Computed values

Within r²SCAN, Y2Pd3Ge2 [C2/m] is found to have an absorption of a small sphere in water (400 to 700 nm) of 16 μm²/μm³ and an absorption of a small sphere in water (700 to 1350 nm) of 5.9 μm²/μm³.

CsIn7S9 [Pmmn] was studied in r²SCAN+rVV10, where its hole mass (along c) equals 1.4 m_e, its hole mass (along a) equals 3.1 m_e and its hole mass (along b) equals 8.2 m_e.

KTlMgBr6 [P-31c] was studied in r²SCAN+rVV10, where its electrons per atom (filled shells, K 3p) equals 6.0, its band centre from the valence band top (filled shells, K 3p) equals -11.68 eV, its electrons per atom (filled shells, Tl 6s) equals 1.1, its band centre from the valence band top (filled shells, Tl 6s) equals -5.36 eV, its electrons per atom (filled shells, Tl 6p) equals 1.4 and its electrons per atom (filled shells, Br 4p) equals 5.5.

BiCrSe3 [P21/m] was studied in r²SCAN+rVV10, where its bulk over shear modulus equals 1.94, its longitudinal sound speed equals 3.03 km/s, its transverse sound speed equals 1.68 km/s, its mean sound speed equals 1.87 km/s, its Debye temperature equals 190 K and its minimum lattice thermal conductivity equals 0.42 W/(m K).

Within r²SCAN, SrPdCuZn [R3m] is found to have a volume of 21.4 Å³ per atom.

ZnSn(SO4)2 [R-3] was studied in r²SCAN with spin–orbit coupling, where its valence spin splitting equals 0.00 meV, its valence spin splitting coefficient α equals 0.00 eV Å, its conduction spin splitting equals 0.00 meV and its conduction spin splitting coefficient α equals 0.00 eV Å.

Within r²SCAN, Sr2PtGaN [P21/m] is found to have an absorption of a small sphere in water (400 to 700 nm) of 20 μm²/μm³ and an absorption of a small sphere in water (700 to 1350 nm) of 11 μm²/μm³.

Within r²SCAN+rVV10, Li2Tl2PaSe4 [C2/m] is found to have an electron mass (along b) of 3.5 m_e, an electron mass (at 17° from [101]) of 5.7 m_e and an electron mass (at 22° from [10−1]) of 9.3 m_e.

Within r²SCAN, Sr3Au3Ge2 [Cmcm] is found to have a unscreened plasma energy of free electrons of 2.24 eV, a least unscreened plasma energy over polarisations of 0.75 eV, a lowest plasmon of 9.71 eV, a plasmonic quality −ε1/ε2 at 633 nm of 0.11, a sunlight absorbed by an opaque piece of 47 % and a daylight through a 10 nm film of 33 %.

CaMn3O6 [Cmc21] was studied in r²SCAN+U, where its nearest neighbours (Mn–O) equals 1.87 Å and its nearest neighbours (Ca–O) equals 2.32 Å.

Within r²SCAN, GaCrRhO6 [P42nm] is found to have a formation energy of -1.56 eV per atom.

Within r²SCAN+rVV10 shifted to the HSE06 gap, potassium tetrachlorogallate [Pnma] is found to have a refractive index at long wavelengths of 1.64, an electronic permittivity of 2.70, a refractive index at 589 nm of 1.66, a birefringence at long wavelengths of 0.010, a birefringence at 589 nm of 0.010 and a Abbe number of 46.